HSE06 + SOC predicts that holes in TeSe3O9 (Cc) (remark: The holes are so heavy that they may hop rather than move in bands, which the calculation assumes) has a highest power factor normalised by the relaxation time at 300 K of 4.6 ×10¹⁰ W/(m K² s), a highest power factor normalised by the relaxation time at 600 K of 3.3 ×10¹⁰ W/(m K² s) and a highest power factor normalised by the relaxation time at 900 K of 3.0 ×10¹⁰ W/(m K² s).
r2SCAN predicts that Na2SrMg(PO4)2 (C2/c) has a root-mean-square displacement of Na along one axis at 298 K of 0.116 Å, a root-mean-square displacement of Sr along one axis at 298 K of 0.095 Å, a root-mean-square displacement of Mg along one axis at 298 K of 0.075 Å, a root-mean-square displacement of P along one axis at 298 K of 0.067 Å and a root-mean-square displacement of O along one axis at 298 K of 0.102 Å.
r²SCAN + SOC gives Bi1 Ca2 O1 Sb1 Sr2 (I4mm) (remark: The undoped crystal's own electrons and holes change the coefficient by 10 μV/K or more up to 10¹⁸ per cm³ at 900 K, and the second set's often at heavier doping and lower temperature too. Those values hang on the gap, and on giving electrons and holes the same relaxation time. r2SCAN usually makes a gap too narrow. HSE06 gives these bands a gap of 0.90 eV) a σa/τ (undoped, 600 K) of 0.0043 ×10¹⁸ per Ω m s, a σa/τ (undoped, 900 K) of 0.079 ×10¹⁸ per Ω m s, a σc/τ (undoped, 600 K) of 0.00056 ×10¹⁸ per Ω m s and a σc/τ (undoped, 900 K) of 0.012 ×10¹⁸ per Ω m s.
PBEsol + SOC gives Te2 Y1 (P4/nmm) a SC gap of 0.056 meV, a λL of 51 nm, a ξ of 2900 nm, a Sommerfeld constant γ including the electron-phonon factor (1 + λ) of 1.9 mJ/(K² mol of formula units), a spin-summed density of states at the Fermi energy of 0.19 per eV per atom and a ħω_p of 4.7 eV.
HSE06 gives sodium hexafluorochromate(III) (P2_1/c) a high-frequency dielectric constant ε∞ of 1.99, a refractive index of 1.41, a birefringence of 0.004, a sub-bandgap reflectance of 0.029 and an electronic polarisability of 7.19 Å³ per formula unit.
r2SCAN predicts that strontium chlorophosphate (P6_3/m) has a F_vib(50 K) of 75 meV per atom, a F_vib(100 K) of 73 meV per atom, a F_vib(200 K) of 62 meV per atom, a F_vib(298 K) of 43 meV per atom, a F_vib(600 K) of -49 meV per atom and a F_vib(1000 K) of -225 meV per atom.
HSE06 + SOC gives conduction electrons in Al3 Ga1 P4 (P-43m) a largest ratio of power factor to scattering time at 600 K with a thermopower of at least 100 μV/K in magnitude of 27 ×10¹⁰ W/(m K² s).
r²SCAN and r²SCAN+rVV10 predicts that zinc telluride (P6_422) has a maximum Pockels coefficient r_max of 0.38 pm/V, a max. electro-optic FOM (n³r) of 14.3 pm/V and a largest n³r divided by the dielectric constant along the field of 0.94 pm/V.